First-principles data

Calculations on an O atom (bonded to 2 Ga and 1 Zn; 2.78 Å from the defect) at an O vacancy holding one H (charge +1; as H on metal; the missing O was bonded to 2 Ga and 1 Zn; nearest metals Ga at 1.8 Å, Ga at 1.9 Å, Zn at 2.6 Å, Zn at 2.9 Å and Ga at 3.3 Å) in Ga-Zn-O in the amorphous phase (Ga:Zn at. ratio 1:1) with LAK on r2SCAN geometries (remark: such values missed their lab check; a learned potential made the glass) yield a quadrupole coupling C_Q of ¹⁷O of 3.69 MHz.
With LAK on r2SCAN geometries, we obtain for an O atom (bonded to 3 Ga; 3.35 Å from the defect) at an O vacancy holding two H (charge +2; as one H on metal and a hydroxyl; the missing O was bonded to 1 Ga and 3 Zn; nearest metals Zn at 1.7 Å, Zn at 2.0 Å, Zn at 2.9 Å, Ga at 3.0 Å and Zn at 3.1 Å) in Ga-Zn-O in the amorphous phase (Ga:Zn at. ratio 1:2) (remark: such values missed their lab check; a learned potential made the glass; includes a lasting rearrangement of the glass) a quadrupole coupling C_Q of ¹⁷O of 5.52 MHz.
With r2SCAN, we obtain for an O atom (bonded to 3 Ga; 3.14 Å from the defect) at interstitial H (charge -1; as H on metal; nearest metals Ga at 1.6 Å, Ga at 3.3 Å, Ga at 3.4 Å, Ga at 3.5 Å and Ga at 3.5 Å) in Ga-Zn-O in the amorphous phase (Ga:Zn at. ratio 2:1) (remark: such values missed their lab check; a learned potential made the glass; usually not the lowest form at this charge) a quadrupole coupling C_Q of ¹⁷O of 6.00 MHz and a field-gradient asymmetry η of 0.34.
Calculations on an O atom (bonded to 1 In, 1 Ga and 1 Zn; 2.69 Å from the defect) at interstitial H (charge -1; as H on metal; nearest metals In at 1.8 Å, In at 2.2 Å, Zn at 2.4 Å, Ga at 3.1 Å and Ga at 3.3 Å) in amorphous InGaZnO4 with r2SCAN (remark: such values missed their lab check; a learned potential made the glass; usually not the lowest form at this charge; includes a lasting rearrangement of the glass) yield a quadrupole coupling C_Q of ¹⁷O of 5.89 MHz and a field-gradient asymmetry η of 0.67.
Calculations on an O atom (bonded to 3 Ga; 3.74 Å from the defect) at an O vacancy with one H 2.8 Å away (charge -1; as H on metal; the missing O was bonded to 3 Ga; the metals nearest to the vacant site are Ga at 1.5 Å, Ga at 1.7 Å, Ga at 2.2 Å, Ga at 3.2 Å and Ga at 3.3 Å) in amorphous In-Ga oxide (In:Ga = 1:5) with HSE06 on r2SCAN geometries (remark: such values missed their lab check; a learned potential made the glass; metals trap two of the electrons, and in HSE06 such forms are almost never as stable as charge +1; the sign means little, as η is near 1) yield a quadrupole coupling C_Q of ¹⁷O of -1.95 MHz.
Calculations on an O atom (bonded to 3 In and 1 Ga; 2.95 Å from the defect) at an O vacancy with one H 2.8 Å away (charge -1; as H on metal; the missing O was bonded to 2 In and 2 Ga; the metals nearest to the vacant site are In at 1.8 Å, Ga at 1.9 Å, In at 2.2 Å, Ga at 2.5 Å and Ga at 3.6 Å) in amorphous In-Ga oxide (In:Ga = 2:1) with r2SCAN (remark: such values missed their lab check; a learned potential made the glass; metals trap two of the electrons, and in HSE06 such forms are almost never as stable as charge +1; includes a lasting rearrangement of the glass) yield a quadrupole coupling C_Q of ¹⁷O of 1.58 MHz and a field-gradient asymmetry η of 0.63.
Calculations on an O atom (bonded to 2 In and 1 Ga at 1.90 to 2.16 Å) in In-Ga-Zn oxide (amorphous, 3:2:1 metal atomic ratio) (sample 4, generated by quenching, no defect introduced) with HSE06 on r2SCAN geometries (remark: such values missed their lab check; a learned potential made the glass) yield a quadrupole coupling C_Q of ¹⁷O of 4.04 MHz.
With HSE06 on r2SCAN geometries, we obtain for an O atom (bonded to 1 In, 2 Ga and 1 Zn at 1.88 to 2.13 Å) in amorphous In-Ga-Zn oxide (In:Ga:Zn = 2:3:1) (defect-free, quenched sample 5) (remark: such values missed their lab check; a learned potential made the glass) a quadrupole coupling C_Q of ¹⁷O of -2.19 MHz.
With r2SCAN, we obtain for an O atom (bonded to 3 In and 1 Zn; 2.89 Å from the defect) at an O vacancy holding two H (charge +2; as one H on metal and a hydroxyl; the missing O was bonded to 3 In; nearest metals In at 2.0 Å, In at 2.1 Å, In at 2.3 Å, Zn at 3.4 Å and In at 3.6 Å) in In-Zn-O in the amorphous phase (In:Zn at. ratio 5:1) (remark: such values missed their lab check; a learned potential made the glass) a quadrupole coupling C_Q of ¹⁷O of -2.14 MHz and a field-gradient asymmetry η of 0.87.
Calculations on an O atom (bonded to 4 In at 2.10 to 2.62 Å) in In-Ga-Zn oxide (amorphous, 4:1:1 metal atomic ratio) (sample 6, generated by quenching, no defect introduced) with r2SCAN (remark: such values missed their lab check; a learned potential made the glass) yield a quadrupole coupling C_Q of ¹⁷O of 1.85 MHz and a field-gradient asymmetry η of 0.80.
With r2SCAN, we obtain for an O atom (bonded to 3 Ga; 3.45 Å from the defect) at an O vacancy (charge 0; the missing O was bonded to 3 Ga; nearest metals Ga at 1.7 Å, Ga at 1.7 Å, Ga at 2.1 Å, Ga at 3.1 Å and Ga at 3.2 Å) in a-Ga2O3 (remark: such values missed their lab check; a learned potential made the glass) a quadrupole coupling C_Q of ¹⁷O of 5.57 MHz and a field-gradient asymmetry η of 0.21.
Calculations on an O atom (bonded to 1 In and 2 Ga; 3.96 Å from the defect) at interstitial H (charge +1; as a hydroxyl; nearest metals Ga at 2.5 Å, Ga at 2.6 Å, Ga at 2.6 Å, Ga at 3.1 Å and Ga at 3.2 Å) in In-Ga-Zn oxide (amorphous, 1:4:1 metal atomic ratio) with r2SCAN (remark: such values missed their lab check; a learned potential made the glass) yield a quadrupole coupling C_Q of ¹⁷O of 4.43 MHz and a field-gradient asymmetry η of 0.80.
With HSE06 on r2SCAN geometries, we obtain for an O atom (bonded to 2 In and 2 Zn; 2.76 Å from the defect) at interstitial H (charge -1; as a hydroxyl; nearest metals Zn at 2.5 Å, Zn at 2.7 Å, In at 2.8 Å, In at 2.8 Å and In at 3.0 Å) in amorphous In-Zn oxide (In:Zn = 1:1) (remark: such values missed their lab check; a learned potential made the glass; it may ionize in a larger cell; metals trap two of the electrons, and in HSE06 such forms are almost never as stable as charge +1) a quadrupole coupling C_Q of ¹⁷O of -2.31 MHz.
Calculations on an O atom (bonded to 3 Ga at 1.81 to 2.01 Å) in In-Ga-Zn oxide (amorphous, 1:2:1 metal atomic ratio) (sample 5, generated by quenching, no defect introduced) with HSE06 on r2SCAN geometries (remark: such values missed their lab check; a learned potential made the glass) yield a quadrupole coupling C_Q of ¹⁷O of 5.47 MHz.
With r2SCAN, we obtain for an O atom (bonded to 2 In and 1 Ga; 3.15 Å from the defect) at interstitial H (charge -1; as a hydroxyl; nearest metals Zn at 2.4 Å, In at 2.7 Å, In at 2.8 Å, In at 2.8 Å and Ga at 3.4 Å) in In-Ga-Zn oxide (amorphous, 4:2:3 metal atomic ratio) (remark: such values missed their lab check; a learned potential made the glass; it may ionize in a larger cell; metals trap two of the electrons, and in HSE06 such forms are almost never as stable as charge +1; includes a lasting rearrangement of the glass) a quadrupole coupling C_Q of ¹⁷O of 4.53 MHz and a field-gradient asymmetry η of 0.22.
Calculations on an O atom (bonded to 3 Ga; 3.98 Å from the defect) at an O vacancy (charge 0; the missing O was bonded to 3 Ga; nearest metals Ga at 1.6 Å, Ga at 1.7 Å, Ga at 2.3 Å, Ga at 3.2 Å and Ga at 3.3 Å) in Ga-Zn-O in the amorphous phase (Ga:Zn at. ratio 5:1) with r2SCAN (remark: such values missed their lab check; a learned potential made the glass; includes a lasting rearrangement of the glass) yield a quadrupole coupling C_Q of ¹⁷O of 3.80 MHz and a field-gradient asymmetry η of 0.15.
Calculations on an O atom (bonded to 4 In; 3.97 Å from the defect) at interstitial H (charge -1; as H on metal; nearest metals In at 1.8 Å, Ga at 2.9 Å, Ga at 3.0 Å, Ga at 3.2 Å and Ga at 3.3 Å) in In-Ga-O in the amorphous phase (In:Ga at. ratio 1:1) with LAK on r2SCAN geometries (remark: such values missed their lab check; a learned potential made the glass; usually not the lowest form at this charge) yield a quadrupole coupling C_Q of ¹⁷O of -0.38 MHz.
Calculations on an O atom (bonded to 3 In and 1 Zn; 3.17 Å from the defect) at an O vacancy (charge +2; the missing O was bonded to 3 In and 1 Zn; nearest metals Zn at 2.0 Å, In at 2.4 Å, In at 2.5 Å, In at 2.6 Å and In at 3.3 Å) in In-Zn-O in the amorphous phase (In:Zn at. ratio 2:1) with r2SCAN (remark: such values missed their lab check; a learned potential made the glass; the sign means little, as η is near 1) yield a quadrupole coupling C_Q of ¹⁷O of 1.44 MHz and a field-gradient asymmetry η of 0.90.
Calculations on an O atom (bonded to 1 In, 1 Ga and 2 Zn; 3.33 Å from the defect) at an O vacancy (charge 0; the missing O was bonded to 2 Ga and 1 Zn; nearest metals Ga at 1.5 Å, Ga at 1.5 Å, Zn at 2.0 Å, Ga at 2.9 Å and Zn at 3.5 Å) in In-Ga-Zn oxide (amorphous, 1:3:2 metal atomic ratio) with HSE06 on r2SCAN geometries (remark: such values missed their lab check; a learned potential made the glass) yield a quadrupole coupling C_Q of ¹⁷O of 3.44 MHz.
With LAK on r2SCAN geometries, we obtain for an O atom (bonded to 4 Zn; 3.62 Å from the defect) at an O vacancy (charge 0; the missing O was bonded to 1 Ga and 3 Zn; nearest metals Zn at 1.5 Å, Zn at 1.6 Å, Zn at 1.6 Å, Ga at 2.6 Å and Zn at 3.2 Å) in Ga-Zn-O in the amorphous phase (Ga:Zn at. ratio 1:5) (remark: such values missed their lab check; a learned potential made the glass) a quadrupole coupling C_Q of ¹⁷O of 2.69 MHz.
Calculations on an O atom (bonded to 4 Zn; 3.03 Å from the defect) at an O vacancy with one H 3.5 Å away (charge -1; as H on metal; the missing O was bonded to 1 In and 3 Zn; the metals nearest to the vacant site are In at 1.6 Å, Zn at 1.9 Å, Zn at 2.6 Å, Zn at 2.6 Å and Zn at 3.0 Å) in In-Zn-O in the amorphous phase (In:Zn at. ratio 1:5) with HSE06 on r2SCAN geometries (remark: such values missed their lab check; a learned potential made the glass; metals trap two of the electrons, and in HSE06 such forms are almost never as stable as charge +1; includes a lasting rearrangement of the glass) yield a quadrupole coupling C_Q of ¹⁷O of -2.61 MHz.
Calculations on an O atom (bonded to 3 In and 1 Zn at 1.94 to 2.28 Å) in amorphous In-Zn oxide (In:Zn = 1:2) (defect-free, quenched sample 5) with r2SCAN (remark: such values missed their lab check; a learned potential made the glass) yield a quadrupole coupling C_Q of ¹⁷O of -2.99 MHz and a field-gradient asymmetry η of 0.77.
Calculations on an O atom (bonded to 3 In; 3.84 Å from the defect) at interstitial H (charge -1; as a hydroxyl; nearest metals In at 2.4 Å, Ga at 2.5 Å, In at 2.8 Å, In at 2.8 Å and In at 3.2 Å) in In-Ga-Zn oxide (amorphous, 2:1:1 metal atomic ratio) with LAK on r2SCAN geometries (remark: such values missed their lab check; a learned potential made the glass; it may ionize in a larger cell; metals trap two of the electrons, and in HSE06 such forms are almost never as stable as charge +1; includes a lasting rearrangement of the glass) yield a quadrupole coupling C_Q of ¹⁷O of 3.42 MHz.
Calculations on an O atom (bonded to 3 In at 2.06 to 2.17 Å) in amorphous In-Ga-Zn oxide (In:Ga:Zn = 3:1:1) (defect-free, quenched sample 7) with HSE06 on r2SCAN geometries (remark: such values missed their lab check; a learned potential made the glass) yield a quadrupole coupling C_Q of ¹⁷O of 3.25 MHz.
Calculations on an O atom (bonded to 2 In and 1 Ga; 3.16 Å from the defect) at an O vacancy holding two H (charge +2; as one H on metal and a hydroxyl; the missing O was bonded to 1 In and 2 Ga; nearest metals Ga at 1.9 Å, In at 2.2 Å, Ga at 2.5 Å, Ga at 2.8 Å and Ga at 3.6 Å) in In-Ga-O in the amorphous phase (In:Ga at. ratio 1:2) with HSE06 on r2SCAN geometries (remark: such values missed their lab check; a learned potential made the glass) yield a quadrupole coupling C_Q of ¹⁷O of 4.70 MHz.
Calculations on an O atom (bonded to 1 Ga and 3 Zn; 2.61 Å from the defect) at interstitial H (charge +1; as a hydroxyl; nearest metals Zn at 2.4 Å, In at 2.7 Å, In at 2.7 Å, In at 2.8 Å and Zn at 2.9 Å) in In-Ga-Zn oxide (amorphous, 2:1:2 metal atomic ratio) with HSE06 on r2SCAN geometries (remark: such values missed their lab check; a learned potential made the glass; the sign means little, as η is near 1) yield a quadrupole coupling C_Q of ¹⁷O of 2.04 MHz.
With r2SCAN, we obtain for an O atom (bonded to 2 In and 2 Zn; 3.68 Å from the defect) at an O vacancy with one H 3.5 Å away (charge -1; as H on metal; the missing O was bonded to 1 In and 3 Zn; the metals nearest to the vacant site are Zn at 1.5 Å, Zn at 2.0 Å, Zn at 2.1 Å, In at 2.1 Å and In at 3.5 Å) in In-Zn-O in the amorphous phase (In:Zn at. ratio 1:3) (remark: such values missed their lab check; a learned potential made the glass; it may ionize in a larger cell; metals trap two of the electrons, and in HSE06 such forms are almost never as stable as charge +1; the sign means little, as η is near 1) a quadrupole coupling C_Q of ¹⁷O of -1.94 MHz and a field-gradient asymmetry η of 0.92.
Calculations on an O atom (bonded to 1 In, 1 Ga and 1 Zn; to 1 In, 2 Ga and 1 Zn without the defect; 2.06 Å from the defect) at an O vacancy (charge +2; the missing O was bonded to 1 In, 1 Ga and 1 Zn; nearest metals Zn at 1.8 Å, Ga at 2.0 Å, In at 2.6 Å, In at 3.3 Å and In at 3.4 Å) in In-Ga-Zn oxide (amorphous, 3:1:2 metal atomic ratio) with r2SCAN (remark: such values missed their lab check; a learned potential made the glass; the structure isn't a minimum in HSE06) yield a quadrupole coupling C_Q of ¹⁷O of 6.39 MHz and a field-gradient asymmetry η of 0.54.
Calculations on an O atom (bonded to 1 Ga and 2 Zn; 3.68 Å from the defect) at an O vacancy with one H 3.1 Å away (charge -1; as H on metal; the missing O was bonded to 2 Ga and 1 Zn; the metals nearest to the vacant site are In at 1.8 Å, Zn at 2.1 Å, Ga at 2.7 Å, In at 3.0 Å and Ga at 3.1 Å) in amorphous In-Ga-Zn oxide (In:Ga:Zn = 1:1:2) with r2SCAN (remark: such values missed their lab check; a learned potential made the glass; it may ionize in a larger cell; metals trap two of the electrons, and in HSE06 such forms are almost never as stable as charge +1) yield a quadrupole coupling C_Q of ¹⁷O of 5.93 MHz and a field-gradient asymmetry η of 0.26.